Computed values

PBEsol predicts that cubic TiRhCuSn (space group F$\bar{4}$3m, No. 216) has a wavenumber of the lowest-lying optical phonon at the Brillouin zone centre (negative if imaginary) of 107.4 1/cm.
r2SCAN gives Mg6TiO8 (space group Fm-3m) (-1% uniaxial strain along [001]) a wavenumber of the lowest-lying optical phonon at the Brillouin zone centre (negative if imaginary) of 194.8 1/cm.
PBEsol predicts that tetragonal Ta$_2$MnFeIr$_2$Al$_2$ (space group P$\bar{4}$m2, No. 115) has a wavenumber of the lowest-lying optical phonon at the Brillouin zone centre (negative if imaginary) of 108.5 1/cm.
PET-OMat-S (machine-learned potential) predicts that rhombohedral TlCoF$_6$ (space group R$\bar{3}$, No. 148) has a wavenumber of the lowest-lying optical phonon at the Brillouin zone centre (negative if imaginary) of 119.4 1/cm.
PET-MAD-S 1.6 (machine-learned potential) gives trigonal NaCaLuF$_6$ (space group P3, No. 143) a wavenumber of the lowest-lying optical phonon at the Brillouin zone centre (negative if imaginary) of 62.41 1/cm.
EAM (force field) predicts that tetragonal TiCo$_2$Al$_5$ (space group I4/mmm, No. 139) (remark: doubtful: it relaxed to a cell whose proportions differ from the given one's by over 8%) has a wavenumber of the lowest-lying optical phonon at the Brillouin zone centre (negative if imaginary) of 123.1 1/cm.
MACE-MPA-0 (machine-learned potential) gives Cr3As (space group Pm-3n) a wavenumber of the lowest-lying optical phonon at the Brillouin zone centre (negative if imaginary) of 140.8 1/cm.
EAM (force field) gives Co3Pt5 (space group P4/mmm) a wavenumber of the lowest-lying optical phonon at the Brillouin zone centre (negative if imaginary) of 49.10 1/cm.